Crystal	System	Functional	Remark	Result
amorphous SiO2 with 4.1 OH per nm²	band of the bend of OH bonded to Si (mixed with the motion of the slab's own bonds; the 3rd highest in wavenumber of 3 such; one mode per cell) at the reacting site before the step O-H* + SiMe3(NMe2) → O-SiMe2(NMe2)* + CH4, 1.5 nm² cell	r2SCAN+rVV10	such values missed their lab check in r2SCAN+rVV10; one small patch, and a learned potential made the glass; less sure, as it couples to atoms that were held	harmonic vibrational frequency 832 cm^-1
hydroxylated (-111) face of monoclinic-phase HfO2 with singly coordinated OH at 2.3 nm⁻² and bridging OH at 2.3 nm⁻²	band of the bend of OH bonded to two Hf (the 3rd highest in wavenumber of 4 such; one mode per cell) at the reacting site after the step O-H* + SiCl4 → O-SiCl3* + HCl, supercell cross-section 1.3 nm²	r2SCAN+rVV10	such values missed their lab check in r2SCAN+rVV10; the product may have lower forms; less sure, as it couples to atoms that were held	harmonic vibrational frequency 821 cm^-1; harmonic wavenumber ν̃ of the deuterated analogue (D instead of H) 599 cm^-1
clean Ru(0001)	band of the C-H stretch of CH3 bonded to N (mixed with the antisymmetric C-H stretch of CH3 bonded to N; the 3rd highest in wavenumber of 7 such; one mode per cell) at the reacting site after the step Ta(NMe2)5 → Ta(NMe2)4* + NMe2*, supercell cross-section 1.0 nm²	rev-vdW-DF2	such values missed their lab check in r2SCAN+rVV10; the product may have lower forms	harmonic vibrational frequency 2933 cm^-1
wurtzite GaN	Ga monovacancy complexed with S replacing N, charge -1, C1 but nearly Cs symmetry, local vibrational mode: the 4th highest of 4, in a phonon gap	r²SCAN	its lab check passed, but had no case like this	harmonic frequency 351 cm^-1